PET-OMat-S (machine-learned potential) gives W2NbCrN4 (P3m1) a G_Hill of 174.4 GPa, a Young's modulus E in the Hill approximation of 439.6 GPa, a C11 of 535.5 GPa, a C12 of 189.8 GPa, a C13 of 159.0 GPa and a C33 of 666.0 GPa.
optB86b-vdW gives HfSnO4 (I41/a) (remark: doubtful) a direction-averaged hole mass mh (harmonic mean) of 2.185 mₑ.
GGA-PBE gives B2 CoFe (Pm-3m) (-3% biaxial strain in the (001) plane) a magnetic moment of 2.19 μ_B/atom. Measurements on unstrained CoFe (Pm-3m) find a saturation moment per atom of 2.5 μB (0 K).
MACE-MPA-0 (machine-learned potential) predicts that SnAl2SiO6 (R3) has a C44 of 37.00 GPa, a VRH Poisson's ratio of 0.341, a vL (polycrystal) of 7.260 km s⁻¹, a transverse acoustic velocity vT in polycrystalline form of 3.565 km s⁻¹ and a Debye temperature ΘD from the average sound velocity of 549.4 K.